Mg$_{2}$RuZn (Imm2, No. 44) by DFT (PBEsol) (remark: without LO-TO splitting) → highest Γ-point phonon frequency 329 1/cm
CuZn$_{2}$Ga (Pmm2, No. 25) by OFR2 → atomic volume 13.7 Å^3/atom
BaCd$_{2}$S$_{3}$ (Immm, No. 71), using the BaSr$_{2}$S$_{3}$ cell parameters by HSE06 hybrid DFT (remark: without LO-TO splitting) → highest Γ-point phonon frequency 213 1/cm
Na2AlF5 (P4/mmm) by HSE06 hybrid DFT → computed band gap 8.10 eV
Na$_{2}$HgSnSe$_{2}$S$_{2}$ (C2, No. 5) by DFT (PBEsol) (remark: doubtful) → ε$_{∞}$ (isotropic average) 5.630, orientationally averaged refractive index in the long-wavelength limit 2.373
Ti$_{4}$Mo (C2/m, No. 12) by PET-OMAD-S (machine-learned potential) (remark: without LO-TO splitting) → highest Γ-point phonon frequency 237 1/cm
ordered Ba$_{0.5}$Ca$_{0.5}$MgIn (P$\bar{3}$m1, No. 164) by vdW-DF-cx → ΔE$_{f}$ -0.38 eV atom⁻¹
TaNbV$_{3}$Al (R3m, No. 160) by DFT-LDA → DOS near E$_{F}$ (about ±0.4 eV) 1.008 states/eV per atom
SrS$_{2}$ (I4/mcm, No. 140), external pressure of 3 GPa by r2SCAN meta-GGA → relative volume change -4.954 %
alpha-PbO2-type SnO2 (Pbcn), +1.6% biaxial strain in the (001) plane by r2SCAN meta-GGA → static k value 12.0 [lab value: unstrained SnO2 (P42/mnm): static permittivity 9 (ceramic)]
ordered Rb$_{0.5}$K$_{0.5}$ZnF$_{3}$ (Fm$\bar{3}$m, No. 225) by DFT (PBEsol) → static k value 9.1
LiRuCl$_{6}$ (R$\bar{3}$, No. 148) by HSE06 hybrid DFT (remark: not the ground state) → wavenumber of the lowest-lying optical phonon at the Brillouin zone centre (negative if imaginary) -50.61 1/cm